Calculations on the reaction Hf(N(CH3)2)3(NH2)* → Hf(N(CH3)2)2(NH2)* + N(CH3)2* on Hf/N-terminated HfN(100) with RPBE//rev-vdW-DF2 (remark: this method puts whole depositions too far uphill; the program warned about an electronic state) yield a reaction energy for separately adsorbed reactants and products of 0.56 eV.
Calculations on the loss of one H atom from adsorbed CH3O to the Al/Sc-terminated Al3Sc(111) surface, leaving HCHO* and H* with RPBE//rev-vdW-DF2 (remark: not checked against measurements) yield a reaction energy for separately adsorbed reactants and products of 0.42 eV.
With r²SCAN+rVV10//rev-vdW-DF2, we obtain for CH3OH* dissociation into CH3* and OH* on the Ni/Si-terminated NiSi(111) surface (remark: not checked against measurements) a reaction energy for separately adsorbed reactants and products of -2.38 eV.
With optB88-vdW//rev-vdW-DF2, we obtain for the reaction CH2NH* → CH2* + NH* on Al/Ni-terminated NiAl(110) (remark: not checked against measurements) a reaction energy for separately adsorbed reactants and products of -0.05 eV.
Calculations on the splitting of adsorbed MoO2Br into adsorbed MoO2 and one bromine adatom on the silicon-terminated (10-11) plane of hexagonal MoSi2 with rev-vdW-DF2 (remark: this method puts whole depositions too far uphill; the surface itself rearranges) yield a reaction energy for separately adsorbed reactants and products of -0.10 eV.
Calculations on CHCHCHCHC* → CHCHCHC* + CH* on Rh(111) with rev-vdW-DF2 (remark: not checked against measurements) yield a reaction energy for separately adsorbed reactants and products of 0.06 eV.
With ωB97M-V//r²SCAN+rVV10, we obtain for the reaction N-H* + hexyne → N-(hexyne·H)* (hexyne = 3-hexyne) on β-Si3N4(0001) surface with OH and NH densities of 6.0 and 6.0 nm⁻², respectively (1.50 nm² cell) (remark: not checked against measurements; the slab has a lower form) a reaction energy from the separated reactants to the adsorbed products of -0.38 eV.
With r²SCAN+rVV10//rev-vdW-DF2, we obtain for the reaction C2H6(a) → C2H5(a) + H(a) on RhSi(011) in the MnP structure with Si termination (axes b < a < c) (remark: not checked against measurements) a reaction energy for separately adsorbed reactants and products of -0.42 eV.
Calculations on Mo(CH3)Cl4* → MoCl4* + CH3* on Mo(321) with RPBE//rev-vdW-DF2 (remark: this method puts whole depositions too far uphill) yield a reaction energy for separately adsorbed reactants and products of -0.94 eV.
Calculations on the reaction BCl3 → BCl2* + Cl* on bare Ge(100), with buckled dimers (p(2×2)) (1.28 nm² cell) with HSE06-D3(BJ)//r²SCAN+rVV10 (remark: not checked against measurements) yield a reaction energy from the separated reactants to the adsorbed products of -1.39 eV.
With optB88-vdW//rev-vdW-DF2, we obtain for the reaction CCHCHCCCH2CH2CO* → CCH2CH2CO* + CCHCHC* on Ru(0001) (remark: not checked against measurements) a reaction energy for separately adsorbed reactants and products of -0.68 eV.
Calculations on the reaction O-H* + O-Hf(NEtMe)3* → (O)2Hf(NEtMe)2* + HNEtMe (later ligand exchange; following O-H* + Hf(NEtMe)4 → O-Hf(NEtMe)3* + HNEtMe; the grafted Hf is bonded to two O of the surface) on hydroxylated monoclinic ZrO2(-111), with 4.5 bridging OH per nm² (1.33 nm² cell) with RPBE//r²SCAN+rVV10 (remark: not checked against measurements) yield a best-site reaction energy, products separated of -0.64 eV and a ΔE_rxn (adsorbed products, before desorption) of 0.21 eV.